First-principles data

With DD-RSH-CAM, we obtain for the Pt_Hf defect in HfZrO4 (HZO) (P-1) (an ordered alloy) a nearest-neighbour distance dNN of Pt (neighbour: O), charge -2 of 1.96 Å, a Pt displacement from the ideal lattice site, charge state -2 of 0.85 Å, a nearest-neighbour distance dNN of Pt (neighbour: O), charge -4 of 1.91 Å and a Pt displacement from the ideal lattice site, charge state -4 of 1.42 Å.